Computed values

PBEsol (partly with r2SCAN force constants) + T-matrix and Boltzmann transport predicts that a Sb-for-Al substitution in zinc-blende AlAs (charge +2, no free-carrier scattering) (remark: the same calculation in r2SCAN missed its lab check on dopants that give free carriers; the defect's scattering is probably a little low; from a small supercell, whose images affect the defect strongly) has a lattice heat conductivity for 1 × 10¹⁷ defects per cubic centimetre at 300 K of 70.4 W/(m·K), a phonon thermal conductivity at 300 K and a defect density of 1 × 10¹⁸ cm⁻³ of 68.7 W/(m·K), a lattice thermal conductivity (LTC) with 1 × 10^19 defects/cm^3 at T = 300 K of 57.3 W/(m·K), a κ_L at 300 K with 1 × 10²⁰ defects/cm³ of 29.6 W/(m·K) and a lattice part of the thermal conductivity at 300 K with 1 × 10²¹ defects per cm³ of 10.9 W/(m·K).
r2SCAN + T-matrix and Boltzmann transport predicts that a Re-for-Ge substitution in zinc-blende Ge0.5Si0.5 in No. 216 (ordered model, charge -1, no free-carrier scattering, 1e20 defects/cm³) (remark: this method missed its lab check on dopants that give free carriers; the real, disordered material conducts heat much less well) has a lattice thermal conductivity κ_L at 300 K in the mass-only approximation for defect scattering of 48.3 W/(m·K) and a κ_lat at 300 K with the defect modeled as a pure force-constant perturbation of 91.0 W/(m·K).
r2SCAN + T-matrix and Boltzmann transport gives substitutional Pd in diamond-cubic Ge (neutral, 1e20 defects/cm³) (remark: this method missed its lab check; the change in the bonds probably reaches beyond the atoms calculated; rough, as its electronic state depends on the k-points; rough, as an atom is too loosely held to be harmonic; rough, as its distortion may be an artifact of one k-point) a lattice contribution to thermal conductivity at 300 K including boundary scattering with L_b = 20 nm of 6.11 W/(m·K), a lattice contribution to thermal conductivity at 300 K including boundary scattering with L_b = 100 nm of 10.7 W/(m·K) and a lattice contribution to thermal conductivity at 300 K including boundary scattering with L_b = 1000 nm of 14.2 W/(m·K).
r2SCAN + T-matrix and Boltzmann transport predicts that an In-for-Sn substitution in rutile SnO2 (charge -1, no free-carrier scattering, 1e20 defects/cm³) (remark: this method missed its lab check on dopants that give free carriers; the defect's scattering is probably a little low) has a κ_lat perpendicular to c at 300 K of 38.2 W/(m·K) and a lattice thermal conductivity along the c axis at 300 K of 55.9 W/(m·K).
r2SCAN + T-matrix and Boltzmann transport gives the Na interstitial in zinc-blende BP in No. 216 (charge +1, no free-carrier scattering) (remark: this method missed its lab check on dopants that give free carriers) a lattice heat conductivity for 1 × 10¹⁷ defects per cubic centimetre at 300 K of 472 W/(m·K), a phonon thermal conductivity at 300 K and a defect density of 1 × 10¹⁸ cm⁻³ of 465 W/(m·K), a lattice thermal conductivity (LTC) with 1 × 10^19 defects/cm^3 at T = 300 K of 412 W/(m·K), a κ_L at 300 K with 1 × 10²⁰ defects/cm³ of 242 W/(m·K) and a lattice part of the thermal conductivity at 300 K with 1 × 10²¹ defects per cm³ of 94.3 W/(m·K).
HSE06 (partly with r2SCAN force constants) + T-matrix and Boltzmann transport gives a Ni-for-Al substitution in α-Al2O3 in No. 167 (charge +1, no free-carrier scattering, 1e20 defects/cm³) (remark: the same calculation in r2SCAN missed its lab check on dopants that give free carriers; the defect's scattering is probably a little low) a κ_lat perpendicular to c at 300 K of 33.6 W/(m·K) and a lattice thermal conductivity along the c axis at 300 K of 35.2 W/(m·K).
HSE06 (partly with r2SCAN force constants) + T-matrix and Boltzmann transport gives In on Ga's site in wurtzite GaN in P63mc (neutral, 1e20 defects/cm³, averaged over directions) (remark: the same calculation in r2SCAN missed its lab check) a lattice contribution to thermal conductivity at 300 K including boundary scattering with L_b = 20 nm of 18.4 W/(m·K), a lattice contribution to thermal conductivity at 300 K including boundary scattering with L_b = 100 nm of 43.1 W/(m·K) and a lattice contribution to thermal conductivity at 300 K including boundary scattering with L_b = 1000 nm of 85.7 W/(m·K).
PBEsol (partly with r2SCAN force constants) + T-matrix and Boltzmann transport predicts that interstitial W in 4H-SiC in P63mc (4H polytype, neutral, averaged over directions) (remark: the same calculation in r2SCAN missed its lab check; from a small supercell, whose images affect the defect strongly; the force constants are rough) has a lattice heat conductivity for 1 × 10¹⁷ defects per cubic centimetre at 300 K of 418 W/(m·K), a phonon thermal conductivity at 300 K and a defect density of 1 × 10¹⁸ cm⁻³ of 370 W/(m·K), a lattice thermal conductivity (LTC) with 1 × 10^19 defects/cm^3 at T = 300 K of 242 W/(m·K) and a κ_L at 300 K with 1 × 10²⁰ defects/cm³ of 96.2 W/(m·K).
r2SCAN + T-matrix and Boltzmann transport gives a Ge-for-Ga substitution in alpha-Ga2O3 in No. 167 (charge +1, no free-carrier scattering, averaged over directions) (remark: this method missed its lab check on dopants that give free carriers; the defect's scattering is probably a little low) a lattice heat conductivity for 1 × 10¹⁷ defects per cubic centimetre at 300 K of 16.3 W/(m·K), a phonon thermal conductivity at 300 K and a defect density of 1 × 10¹⁸ cm⁻³ of 16.3 W/(m·K), a lattice thermal conductivity (LTC) with 1 × 10^19 defects/cm^3 at T = 300 K of 16.3 W/(m·K), a κ_L at 300 K with 1 × 10²⁰ defects/cm³ of 16.1 W/(m·K) and a lattice part of the thermal conductivity at 300 K with 1 × 10²¹ defects per cm³ of 14.3 W/(m·K).
r2SCAN + T-matrix and Boltzmann transport gives a Hf-for-In substitution in cubic In2O3 (C2-symmetric In site, charge +1, no free-carrier scattering, 1e20 defects/cm³) (remark: this method missed its lab check on dopants that give free carriers; the defect's scattering is probably a little low) a κ_lat at 300 K with the defect modeled as a pure force-constant perturbation of 13.2 W/(m·K).
r2SCAN + T-matrix and Boltzmann transport gives a H-for-As substitution in ZB GaAs (charge +2, H relaxed off the site, no free-carrier scattering, 1e20 defects/cm³) (remark: this method missed its lab check on dopants that give free carriers; the defect's scattering is probably a little low; rough, as an atom is too loosely held to be harmonic) a lattice contribution to thermal conductivity at 300 K including boundary scattering with L_b = 20 nm of 4.47 W/(m·K), a lattice contribution to thermal conductivity at 300 K including boundary scattering with L_b = 100 nm of 6.96 W/(m·K) and a lattice contribution to thermal conductivity at 300 K including boundary scattering with L_b = 1000 nm of 9.68 W/(m·K).
HSE06 (partly with r2SCAN force constants) + T-matrix and Boltzmann transport predicts that a Cu-for-In substitution in cubic InP in No. 216 (charge -2, no free-carrier scattering, 1e20 defects/cm³) (remark: the same calculation in r2SCAN missed its lab check on dopants that give free carriers; the defect's scattering is probably a little low; the change in the bonds probably reaches beyond the atoms calculated) has a κ_lat at 300 K with the defect modeled as a pure force-constant perturbation of 46.1 W/(m·K).